formula	symmetry	case	functional	remark	result
Br⁻ production by DEA to gas-phase GaFBr with GaF as the neutral fragment	-	-	B2GP-PLYP-D3(BJ)//ωB97X-D3(BJ)	not checked against measurements	thermodynamic threshold energy at 0 K -1.88 eV
Kr + Ta system (two neutral atoms in free space)	-	ΔE = E$_{pair}$ − ΣE_atom, lowest electronic state identified	scalar-relativistic r²SCAN	not checked against measurements; lacks spin-orbit coupling, which matters here	interaction energy ΔE$_{int}$ at 3 Å 0.109 eV; interaction energy ΔE$_{int}$ at 3.25 Å 0.049 eV; interaction energy ΔE$_{int}$ at 3.5 Å 0.019 eV
gas-phase dissociation NbMe → Nb + CH3	-	-	CCSD(T)//ωB97X-D3(BJ)	not checked against measurements	BDE(0 K) 2.54 eV
CH$_3$C(CH)CH$_2$* → CH$_3$C(CH)CH* + H* on Mo(110)	-	-	harmonic transition-state theory on optB88-vdW//rev-vdW-DF2	the same calculation in rev-vdW-DF2 missed its lab check on barriers	lg(k$_{fwd}$/s⁻¹) at 200 °C 10.0; lg(k$_{fwd}$/s⁻¹) at 300 °C 10.6; lg(k$_{fwd}$/s⁻¹) at 400 °C 11.1; log₁₀(k_−1/s⁻¹), reverse step, per site with θ = 1 for each reacting adsorbate, T = 300 °C 5.5
wurtzite AlN with Ge on 12.5% of the cation sites and compensating vacancies on 4.17% of the cation sites	-	stress-free, one quasi-random Al40Ge6N48 cell, single domain	DFT (PBEsol)	not checked against measurements	stiffness tensor element c$_{11}$ 345 GPa; stiffness tensor element c$_{12}$ 122 GPa; stiffness tensor element c$_{13}$ 96 GPa; stiffness tensor element c$_{33}$ 325 GPa; stiffness tensor element c$_{44}$ 101 GPa
the gas-phase dissociative ionization e⁻ + CuO2 → CuO + O⁺ + 2 e⁻	-	-	PBE0-D3(BJ)//ωB97X-D3(BJ)	not checked against measurements; the double hybrid and the other functionals disagree; a ground state's spin is unsure	thermodynamic threshold energy at 0 K 16.56 eV
[Co(C$_2$H$_3$O$_2$)(H$_2$O)$_5$]+ in water	-	octahedral, quartet, ligand bound by 1 carboxyl O; ligand, in any protonation state: acetate	ωB97M-V/SMD//B3LYP-D4 with no outer waters	-	highest occupied molecular orbital (HOMO) energy -10.037 eV; E(LUMO) (may correspond to a diffuse state) 0.465 eV; continuum-model energy of solvation -367.7 kJ mol⁻¹; dipole moment about the center of mass 15.59 D
the gas-phase dissociation Ru(acac)2(CO)⁺ → Ru(acac)2 + CO⁺	-	acac: acetylacetonato	ωB97M-V//ωB97X-D3(BJ)	not checked against measurements	0 K dissociation energy 8.79 eV
pseudomorphic Nb on Pt(111)	-	-	RPBE	the same calculation in r2SCAN+rVV10 missed its lab check on wetting	formation energy per atom of monolayer 1 relative to the unstrained bulk metal (negative = wetting) -0.06 eV; ΔE$_f$ (ML 2) per atom vs. unstrained bulk metal 0.02 eV; ΔE$_f$ (ML 3) per atom vs. unstrained bulk metal 0.23 eV; Δγ for the first monolayer, bulk-metal reference -0.14 J/m2; monolayer binding energy per adatom, relative to atoms in vacuum, for the first ML (> 0 if bound) 6.45 eV; energy per atom to bury the first monolayer beneath the top substrate layer -1.38 eV
ZnSe	F$\bar{4}$3m	coherent twin boundary on (111), rotational twin	r²SCAN with an RPA correction	not checked against measurements	planar fault energy 6.2 mJ/m²
the gas-phase reaction Si(OCH3)3(CH2CH2CH3) + Si(O)(OSiH3)3 → Si(OCH3)3(CHCH2CH3) + Si(OH)(OSiH3)3	-	second reactant: a molecular model of a non-bridging oxygen, which is an Si-O radical; surface modeled: silica	ωB97X-D3(BJ)	-	molar reaction entropy Δ$_r$S at T = 298 K and p = 1 bar 4.5 J/(mol K); zero-point energy correction to the reaction enthalpy -5.2 kJ mol⁻¹
gaseous NHtBu	-	name: tert-butylaminyl radical	ωB97X-D3(BJ)	-	Hirshfeld N$_α$ − N$_β$ for the C atom bearing no H 0.04; integrated spin density on the NH fragment (Hirshfeld partitioning) 0.85
4H-SiC(0001), with one H on each top Si atom	-	Cl atom (in ClMoO2; bonded to Mo) of the adsorbed product of the step Si-H* + MoO2Cl2 → Si-MoO2Cl* + HCl, coverage 1.02 per nm²	PBEsol ΔSCF on r²SCAN+rVV10 geometries	not checked against measurements; the product may have lower forms	Cl 2p3/2 binding energy shift relative to Cl bonded to Mo in gas-phase MoO$_2$Cl$_2$ -2.08 eV
clean 2×1 surface of pseudomorphic Si$_{0.75}$Ge$_{0.25}$(001) with the Si in-plane lattice parameter (in-plane strain −1.0%)	-	reaction SiH2Cl2(g) → SiHCl2* + H* (dissociative adsorption) at the two atoms of one dimer (bare Ge and bare Ge), 2.36 nm² simulation cell	r²SCAN+rVV10	one random arrangement of the alloy	zero-point vibrational contribution to the activation energy out of the adsorbed precursor state -0.04 eV; ZPE contribution to the saddle-point energy relative to the separated reactants -0.02 eV; ZPE correction to the adsorption energy of the unreacted adsorbed state 0.01 eV; ΔZPE of reaction (separated reactants → product) 0.01 eV
O-precovered Ru(0001) (0.25 ML, hcp sites, 2×2)	-	C atom (in C14H17Ru; bonded to H, 2 C and Ru; one of 7 alike) of the adsorbed product of the step Ru(EtCp)2 → C14H17Ru* + H* (Ru(EtCp)2 dissociates at a C-H bond of an ethyl's CH3), at a coverage of 0.99/nm²	r²SCAN+rVV10	the product may have lower forms	internuclear distance of the carbon-hydrogen bond 1.08 Å; min. C-C bond distance 1.42 Å; largest bond length d(C–C) 1.45 Å; internuclear distance of the carbon-ruthenium bond 2.16 Å; z coordinate relative to the highest non-hydrogen atom of the slab without adsorbate 1.9 Å
SiHI$_3$(ads) → SiI$_3$(ads) + H(ads) on Ni-terminated δ-Ni$_2$Si(100) (axes b < a < c)	-	-	optB88-vdW//rev-vdW-DF2	the same calculation in rev-vdW-DF2 missed its lab check; it probably has a faster way to split	forward activation barrier from the adsorbed reactant 0.02 eV; transition-state energy relative to the gas-phase reactant -2.31 eV